First-principles data

A Pd<sub>In</sub> center in thortveitite-type indium pyrosilicate (1 in every 6 substituted) was studied in r²SCAN+rVV10, where its net magnetic moment of the simulation cell (spin only) equals 1 Bohr magnetons and its maximum local spin moment equals 0.648 Bohr magnetons.
A Br<sub>Te</sub> center in hexagonal Sc<sub>3</sub>As<sub>2</sub>Te (P6<sub>3</sub>/mmc) (1 in every 8 substituted) was studied in DFT-r2SCAN, where its unit-cell edge length a equals 3.948 Å, its c-axis length equals 19.53 Å, its doped-site bond distance d<sub>avg</sub>, averaged over the 6 nearest neighbours equals 3.030 Å and its relative change in mean atomic volume equals -0.268 %.
Within DFT-PBEsol, tetragonal InBN<sub>2</sub> (I-42d) is found to have an effective mass of electrons of 0.33 m0.
A Ta<sub>Y</sub> center (15-fold site) in Mn5Si3-type Y<sub>5</sub>Si<sub>3</sub> (1 in every 20 substituted) was studied in DFT-PBEsol, where its electronic density of states near the Fermi level (within about 0.4 eV) equals 0.685 states/eV per atom.
Within DFT (LDA), Na substituting for Sn in cubic BaSnO3 (Pm-3m) (1 in 8) (remark: doubtful: the moment doesn't fit the electron count, so bands are partly filled on this k-mesh) is found to have a net magnetic moment of the simulation cell (spin only) of 2.488 Bohr magnetons and a maximum local spin moment of 0.216 Bohr magnetons.
Within HISS, trigonal TiMnTe<sub>4</sub> (P-3m1) is found to have a maximum local spin moment of 4.128 Bohr magnetons.
Within r²SCAN+SOC, the hexagonal Ta<sub>4</sub>SnC<sub>2</sub>P (11-20) surface (P-6m2) (t<sub>film</sub> = 6.5 Å) is found to have an electronic density of states near the Fermi level (within about 0.2 eV) of 0.436 states/eV per atom.
trigonal HgZn<sub>5</sub>Se<sub>2</sub>Te<sub>4</sub> (P3) was studied in DFT-r2SCAN, where its unit-cell edge length a equals 7.378 Å and its c-axis length equals 7.026 Å.
the tetragonal MnGa<sub>3</sub> (100) surface (P4<sub>2</sub>/mnm) (t<sub>film</sub> = 9.2 Å) was studied in DFT-PBEsol (remark: doubtful), where its magnetization M equals 0.14 μB per atom.
An O<sub>Cl</sub> center in rhombohedral Ba<sub>2</sub>NCl (R-3m) (25% O-doped) was studied in r²SCAN+D3(BJ)-ATM, where its net magnetic moment of the simulation cell (spin only) equals 1 Bohr magnetons and its maximum local spin moment equals 0.796 Bohr magnetons.
Within r²SCAN+rVV10, a Cd<sub>Li</sub> center in tetragonal RbLiZnO<sub>2</sub> (I-4m2) (1 in every 5 substituted) is found to have a computed largest gap near E<sub>F</sub> of 2.005 eV and a computed gap between the highest occupied and lowest unoccupied levels of 0.000 eV.
Within DFT-PBEsol, a P<sub>Si</sub> center (site 2 of 4) in monoclinic ordered Sn<sub>0.2</sub>Si<sub>0.8</sub> (C2/c) (1 in every 24 substituted) (remark: doubtful) is found to have a substitutional energy of 0.00 eV.